Computed values

When YAB (YAl3(BO3)4) [R32] is calculated with r2SCAN, the average on-site harmonic force constant for yttrium is 212 N/m, the average on-site harmonic force constant for aluminum is 319 N/m, the average on-site harmonic force constant for boron is 644 N/m and the average on-site harmonic force constant for oxygen is 380 N/m.
When Cd1 K1 Na1 O2 [C2/c, no. 15] is calculated with r2SCAN, the average on-site harmonic force constant for potassium is 37 N/m, the average on-site harmonic force constant for sodium is 71 N/m, the average on-site harmonic force constant for cadmium is 154 N/m and the average on-site harmonic force constant for oxygen is 111 N/m.